* P diffusion along the coincident-site Rh(111)/Al2O3(0001) heterointerface (Al-terminated α-Al2O3), matched at 3:1 surface cells, rotated by 30°, Al2O3 strained by -2.2% and -2.2%: RPBE (remark: the same calculation in r2SCAN missed its lab check; an idealized interface; the cell's two interfaces act on each other across the thin layer) energy penalty for substitutional occupancy by P relative to its most stable state there 0.00 eV, relative energy of the substitutional P–vacancy pair on Rh sites, referenced to the most stable P state there 0.53 eV, excess energy of interstitial or interstitialcy P over the most favorable P state there 0.94 eV
* w-aluminum nitride, Zn substitutional on Al, charge +1, spin 1, about Cs symmetry, nucleus: Al with 4 N at 1.87 to 1.91 Å, 1.91 Å from the atom with the most spin, mean of 3 alike: HSE06 (remark: the isotropic part lacks core polarization) ²⁷Al principal hyperfine constant A_ii (smallest in magnitude) -10.4 MHz, aluminum-27 A-tensor principal value ranked second by magnitude -12.1 MHz, principal ²⁷Al hyperfine coupling of largest magnitude -12.2 MHz
* SiOₓ glass (x = 1.5, simulated as Si44O66), reaction Si-O + HCl → Si-Cl + H-O of one molecule with one Si-O bond, at one 1.63 Å bond picked as typical, with the attacked Si bonded to 4 O, and the leaving O to 2 Si at an angle of 156° to the bond, before the molecule comes: r2SCAN+rVV10 (remark: the glass is a bond-switching model) net atomic charge on the attacked Si (Bader) 3.27 e, AIM charge on the departing oxygen atom -1.64 e
* (101) surface of α-cristobalite SiO2 with a single-silanol density of 4.9 nm⁻², etch step (*O)2SiF2 + HCl(g) + NH3(g) → (*O)SiClF2 + *OH + NH3(g) (HCl breaking the Si-O back bond, with NH3 as the proton's relay; once the site has reacted with 1 HF), 1.63 nm² cell: rev-vdW-DF2//r2SCAN+rVV10 (remark: r2SCAN+rVV10 missed its lab check on barriers; a higher saddle may lie on the way; a proton is already shared or passed in the adsorbed state; the saddle covers only a later part of the step) barrier height ΔE‡ above the adsorbed pre-reaction complex 1.33 eV
* adsorbate-free 4H-SiC(11-20) surface, Cl atom (in ClH2Si; bonded to Si, and to Si of the surface) of reacted SiH2Cl2 (split into ClH2Si (on C and Si) and Cl (on Si)), coverage 0.93 per nm²: PBEsol ΔSCF on r2SCAN+rVV10 geometries (remark: its lab check passed, but had no case like this; other products may be lower) BE(Cl 2p3/2) relative to E_vac of the surface prior to adsorption (single-line experimental calibration) 205.98 eV
* amorphous oxide with a metal composition of In:Ga:Zn = 3:2:1, In atom (with a share of the trapped electrons; neighbours O at 2.15, 2.25 and 2.32 Å; nearest metal Ga at 2.67 Å; 3.34 Å from the defect) at interstitial H (charge -1; as a hydroxyl; nearest metals Ga at 2.4 Å, Ga at 2.5 Å, In at 2.6 Å, In at 2.9 Å and Ga at 3.3 Å): r2SCAN (remark: a learned potential made the glass; metals trap two of the electrons, and in HSE06 such forms are almost never as stable as charge +1) change in s-orbital occupation in the atomic sphere relative to the same atom in the defect-free structure 0.27
* sapphire (alumina), La substitutional on Al, in its lowest form at each charge: HSEsol (remark: the supercell may bias an open shell's anisotropy; not checked against measurements) slope of defect formation energy vs. (001) biaxial tensile strain, charge state +2, Fermi level at VBM -376 meV/%, lowest slope of formation energy vs. tensile strain among defect orientations, uniaxial stress along [100], charge +2, Fermi level at the valence band maximum -153 meV/%, formation energy change per unit tensile strain under [100] uniaxial stress, highest value over orientations, q = +2, E_F at the valence band maximum -98 meV/%
* cubic gallium arsenide, missing Ga atom neighboring a Te substitutional on As, net spin 1 μB at charge -1 and 0 μB at charge -2: r2SCAN (remark: depends on the cell's size; this method missed its lab check) (-1/-2) level relative to the valence band maximum 0.37 eV, (-1/-2) level's depth below the conduction band minimum 0.59 eV
* 2H-molybdenum ditelluride, interstitial Al atom: r2SCAN+rVV10 (remark: the spin is unsure; a lower state may be missing) number of unpaired electrons per defect of charge -1 0.0
* Si dangling bond back-bonded to two Si and one O near the HfSiO4/Si(001) interface, 0.6 Å into the Si from interface 2, the lower (001) face of Si against HfSiO4, total charge 0, reaction: Si• + HCl → Si-Cl + H: r2SCAN (remark: one path at one site in one model; the released atom ends up bonded, not free; an end point may not be fully relaxed; the path dips below its end; not checked against measurements) total-energy change from initial to final state -0.29 eV
* (001)-oriented anatase TiO2 after surface hydroxylation (4.7 × 10¹⁴ terminal OH groups/cm²), surface Ti atom (bonded to 5 O, and to Br of the adsorbate; 1.6 Å below the adsorbate-free surface's top heavy atom; one of 4 alike) beside intact adsorbed HfBr4, coverage 0.78 per nm²: r2SCAN+rVV10 (remark: the real surface's full reconstruction is left out) shortest Ti–O bond length 1.76 Å, largest bonded Ti–O distance 2.03 Å, Ti–Br bond length to the adsorbate 2.58 Å
* gaseous Rh(CO)2, name: dicarbonylrhodium: binary-encounter-Bethe (BEB) theory on G0W0 levels//ωB97X-D3(BJ) (remark: not checked against measurements) peak total electron-impact ionisation cross-section 13.1 Å², position of the maximum in the electron ionisation cross-section 83 eV
* cleavage of the Zn-O bond of a Zn(OH)(H2O)2-OZn(OH)(H2O)2 model cluster (oxide of In, Ga, Zn or Sn, e.g. IGZO, ITO) by oxalic acid in water, 3 further explicit waters, etchant at 1 mol/L, a path on which the metal first binds the new group: r2SCAN-D4/SMD//B3LYP-D4 (remark: this method missed its lab check; the metal has fewer neighbors than in many solids, so may react far more easily than its film; the metal may hold too few waters; ωB97M-V's barriers on metals are below measured ones; forms with a further bridge, which can be much lower, were left out) overall free-energy barrier ΔG‡ (25 °C, largest climb from the reactants or any earlier minimum) 33.3 kJ/mol, log10 of the reaction rate per bond in 1/s from the Eyring equation at 25 °C with 1 M etchant 7.0
* vacuum-separated Hf0.5Zr0.5O2 (111) slab containing 5 cation planes and constructed from the nonpolar orthorhombic structure (space group Pbcn), indexed on a 4.9 × 5.7 × 5.2 Å cell, Hf and Zr in alternate planes, in-plane lattice relaxed, with areas as cut, bare: r2SCAN+rVV10 (remark: not checked against measurements; the film left that phase as it relaxed, and what it became depends on the search) slab energy in excess of the bulk crystal divided by the total area of both surfaces 0.932 J/m², energy with respect to the bulk monoclinic (P21/c) phase 413.1 meV per cation, vacuum-level difference ΔE_vac between the two sides (absolute value) 0.01 eV
* pristine Ru(0001) slab, band of the antisymmetric Ru-N stretch of N bonded to two C and two Ru (mixed with the skeletal bend at N bonded to two C and two Ru; one mode per cell) at the reacting site after the step NMe2* → MeN=CH2* + H* (earlier: NMe2 is adsorbed alone), 1.0 nm² cell: rev-vdW-DF2 (remark: such values missed their lab check in r2SCAN+rVV10; the product may have lower forms) band position (harmonic approximation) 380 cm^-1
* breaking of the Sc-N bond in a cluster model of ScN, ScF2(H2O)-NHSc(OH)2(H2O), on reaction with HF in the aqueous phase, 3 further explicit waters, etchant at 1 mol/L, a path on which the metal first binds the new group: PBE0-D3(BJ)/SMD//B3LYP-D4 (remark: this method missed its lab check; the change with temperature is unreliable; the metal has fewer neighbors than in many solids, so may react far more easily than its film; the metal may hold too few waters; ωB97M-V's barriers on metals are below measured ones; forms with a further bridge, which can be much lower, were left out) log10 of the reaction rate per bond in 1/s from the Eyring equation at 80 °C with 1 M etchant 6.1
* SiO2/GaN stack with interfaces on the polar GaN faces, added F atom (bonded to 1 Si at 1.68 Å and 1 Ga at 2.09 Å with an angle of 120°; 1.0 Å into the amorphous SiO2 from the interface at the Ga face (0001) of GaN) at an O vacancy with added F (charge 0; spin moment 1 μB; 1.0 Å into the amorphous SiO2 from the interface at the Ga face (0001) of GaN) in a stack: PBEsol ΔSCF on HSE06 geometries (remark: atoms' shifts narrowly missed their lab check; one small model of the interface; the mean of any spin-split line) F 1s line position on the binding-energy scale (GaN VBM at zero, calibrated to one measured line) 685.37 eV
* F-43m InAs containing 2.8×10²⁰ cm⁻³ of Pb_In defects (1.56% of In sites), periodic array of neutral dopants, at the undoped r2SCAN+rVV10 lattice, no spin-orbit coupling: LAK on r2SCAN geometries (remark: the same calculation in HSE06 missed its lab check; the band is ill-defined, so it's taken as rigid; dopant states pin the Fermi level, so the carrier count is an estimate) E_F relative to the VB edge 1.028 eV, energy upshift ΔE of the fundamental absorption edge 0.466 eV
* elementary step cyclo[C(CHCH2)CHCHCHCH]* + O* -> cyclo[C(CHCH)CHCHCHCH]* + OH* on the Rh(100) surface: optB88-vdW//rev-vdW-DF2 (remark: the same calculation in rev-vdW-DF2 missed its lab check) activation energy relative to the separately adsorbed reactants 1.33 eV
* protolytic cleavage of a ligand from ScBr3 by (CH3)3CNH2 yielding Sc((CH3)3CNH)Br2 and HBr in the gas phase: collision-limit rate theory on CCSD(T)//ωB97X-D3(BJ) (remark: the same calculation in ωB97M-V missed its lab check on rates; no saddle was found, and the real rate may be far lower; the pair may be trapped as a complex) log10 of an upper limit on the rate constant (cm³ molecule⁻¹ s⁻¹) at 100 °C in the high-pressure limit -21.0, log10 of an upper limit on the rate constant (cm³ molecule⁻¹ s⁻¹) at 200 °C in the high-pressure limit -18.9, log10 of an upper limit on the rate constant (cm³ molecule⁻¹ s⁻¹) at 300 °C in the high-pressure limit -17.4, log10 of an upper limit on the rate constant (cm³ molecule⁻¹ s⁻¹) at 400 °C in the high-pressure limit -16.4
* amorphous oxide with a metal composition of In:Ga:Zn = 1:1:4, Zn atom (bonded to 4 O; 3.20 Å from the defect) at interstitial H (charge +1; as a hydroxyl; nearest metals Zn at 2.3 Å, Ga at 2.6 Å, Ga at 2.7 Å, In at 2.9 Å and Zn at 2.9 Å): LAK on r2SCAN geometries (remark: such values missed their lab check; a learned potential made the glass) ⁶⁷Zn NQCC (C_Q) -13.8 MHz
* aqueous-phase OH⁻ attack cleaving the Hf–N linkage of the Hf(OH)3-NHHf(OH)3 cluster representing an oxidized hafnium nitride surface, 3 further explicit waters, etchant at 1 mol/L, hydrolysis: LC-ωPBE-D3(BJ)/SMD//B3LYP-D4 (remark: this method missed its lab check; the change with temperature is unreliable; the metal has fewer neighbors than in many solids, so may react far more easily than its film; the metal may hold too few waters; ωB97M-V's barriers on metals are below measured ones; forms with a further bridge, which can be much lower, were left out) log10 of the reaction rate per bond in 1/s from the Eyring equation at 80 °C with 1 M etchant 3.4
* CO2 adsorbed on GaN(0001), with NH2 on three in four of the top Ga atoms and NH3 on the rest, coverage 0.95 per nm², intact: r2SCAN+rVV10 (remark: the slab has an unscreened polarization field; at best metastable, as a reacted form is lower in r2SCAN+rVV10) total Bader charge summed over the adsorbate atoms, net of nuclear charge -0.02 e, vacuum-level change caused by the adsorbate 0.02 eV
* gaseous Cu(OH)(iPr-amd)⁺, cation of: (N,N'-diisopropylacetamidinato)(hydroxo)copper: ωB97M-V//ωB97X-D3(BJ) spin multiplicity of the lowest electronic state 3